First-principles data

* cubic Cs1 F3 Mn1 (space group Pm-3m, #221), fixed RbMnF3 cell: PET-OMat-S (machine-learned potential) bulk modulus B 77 GPa
* HfZr3O8 (space group P-4m2), +1.6% biaxial strain in the (001) plane: PW91 volume 12 Å3/atom
* Te4Se5 (space group P1), P1 order with 22% unlike pairs: PBE (remark: doubtful: it includes the strain energy of another functional's geometry) E_rel (reference: P1 ordering, 89% unlike pairs) 33.29 meV per atom
* hexagonal C1 Ta1 (space group P63mc, #186), starting from P63mc structure 2: PET-OMAD-S (machine-learned potential) ΔE_f -0.1 eV/atom [experimental value: C1 Ta1 (Fm-3m): formation enthalpy = -146.5 kJ/mol, or -0.7592 eV/atom (298 K)]
* KLaHf2O6 (space group Pmm2): PBE (remark: doubtful) harmonic mean of the directional hole effective masses 1.508 mₑ
* Sc3In3AlN7 (space group Cm), +3% biaxial strain in the (001) plane: PBE electron band mass 0.17 mₑ
* monoclinic ordered NiSi0.25Ge0.75 (space group Pm, #6): LDA (remark: doubtful: it includes the strain energy of another functional's geometry) ΔE_f -0.4 eV/atom
* LiCrTe2 (space group P-3m1): vdW-DF-cx net magnetization 0.8 μB/atom
* tetragonal As1 Ga1 In1 P1 (space group P-4m2, #115), -2.4% equibiaxial strain in (110): PBE out-of-plane strain normal to (110) 2.264 %
* tetragonal O9 Pb3 Ti2 Zr1 (space group P4/mmm, #123): PBE theoretical E_gap 1.6 eV
* Mg3CdO4 (space group P2/m), on the lattice of Mg3ZnO4: HSE06 theoretical lowest direct band-gap energy E_dir 3.826 eV
* B2 CuPd (space group Pm-3m), +2% biaxial strain in the (001) plane: PBEsol (remark: doubtful) electronic DOS in a window of about ±0.2 eV centered on the Fermi energy 0.726 states/eV per atom
* trigonal Pd1 Se1 Te1 (space group P3m1, #156), +1.5% equibiaxial strain in (0001): PBE electronic DOS in a window of about ±0.2 eV centered on the Fermi energy 0.453 states/eV per atom
* As, sheet: HSE06 theoretical lowest direct band-gap energy E_dir 0.679 eV
* NaH (space group Fm-3m): PBEsol theoretical lowest direct band-gap energy E_dir 4.458 eV
* WTiMo2Te8 (space group Pmm2), +1.5% uniaxial strain along [100]: r²SCAN electronic DOS in a window of about ±0.4 eV centered on the Fermi energy 0.377 states/eV per atom